Compound, Symmetry, System, Method, Remark, Result
triclinic As4 Zr7, P-1, -, LDA, -, density of states within about 0.4 eV of the Fermi level 0.717 states/eV per atom
YAg2GaAl, P4/nmm, "(100) surface, 8.3 Å film", r²SCAN, -, mean distance to the nearest neighbour 2.682 Å; distance between the film's outermost nuclei 6.697 Å; shortest distance between two atoms 2.499 Å
rock-salt HgS, Fm-3m, -, mTASK, doubtful, extinction coefficient at 589 nm 0.287
tetragonal Ga2 N1 Ti6, P4/mmm, "gallium-site silicon, 1 in 8", r²SCAN, -, substitution energy -0.3 eV
orthorhombic Br2 Ca1 Cl1 In1 (110) surface, Cmcm, 12.2 Å film, HISS, -, calculated smallest direct gap 3.983 eV
Zr2Ni2In, Cmmm, "(110) surface, 11.3 Å film", BEEF-vdW, -, density of states within about 0.2 eV of the Fermi level 0.871 states/eV per atom
tetragonal C1 Hf2 N3 Nb2, P4/mmm, "neutral niobium vacancy defect, 32-atom cell, from the pure elements", r²SCAN, -, formation energy 1.6 eV
orthorhombic Au2 Se4 Sn1 Sr1 (010) surface, I222, 15.8 Å film, PET-MAD-S 1.6 (machine-learned potential), -, surface energy 0.3 J/m²
Li1 O2 Yb1, -, "thin (001)-oriented layer, about 7 Å thick, with Er for the outermost Yb", PBEsol, doubtful, mean distance to the nearest neighbour 2.183 Å; height between the outermost atoms 5.363 Å; distance from a replaced site to the nearest atom of the rest of the film 2.168 Å
orthorhombic Ba1 O4 U1, Pbcm, "neutral oxygen vacancy defect (site 2 of 3), 24-atom cell, from the pure elements", PBEsol, -, formation energy 5.1 eV
tetragonal Fe1 Pt3, P4/mmm, "iron-site rhenium, 1 in 8", r²SCAN, -, density of states within about 0.4 eV of the Fermi level 0.770 states/eV per atom; spin polarisation near the Fermi level -7.44 %; net spin moment of the cell 4.894 μB; largest spin moment on one atom 3.533 μB
InNiO3, Pnma, "(001) surface, 10.2 Å film", HSE06, doubtful, calculated band gap 0.3 eV